Within MACE-MPA-0 (machine-learned potential), Cr2CN (P-3m1, No. 164) is found to have a volume of 9.4 Å³ per atom. Within DFT-PBEsol, LiInTa2N4 (I-4m2, No. 119) is found to have a density of states within about 0.4 eV of the Fermi level of 0.270 states/eV per atom. Within DFT-PBEsol, Co3PdGeSi3 (R3, No. 146) is found to have a lattice constant a of 6.372 Å and a lattice constant c of 7.987 Å. LaAgZnAs2 (P3m1, No. 156) was studied in PET-MAD-S 1.6 (machine-learned potential), where its energy of formation equals -0.81 eV per atom. The (11-20) surface of Pb2SSe (R-3m) (8.5 Å film) was studied in DFT-PBE (remark: doubtful: it includes the strain energy of another functional's geometry), where its surface energy equals 0.23 J/m². Within DFT-PBE, an In substitutional on Si (In_{Si}) (site 4 of 4) in IrPt3Si4 (Pm, No. 6) (sublattice concentration 1/16) is found to have a density of states within about 0.4 eV of the Fermi level of 0.234 states/eV per atom. Within r2SCAN+D3(BJ), SnGeSSe3 (Cm) is found to have a calculated smallest direct gap of 0.666 eV. A (100) slab of monoclinic cobalt monogermanide (film 11.6 angstroms in thickness) was studied in MACE-MPA-0 (machine-learned potential), where its surface energy equals 1.71 J/m².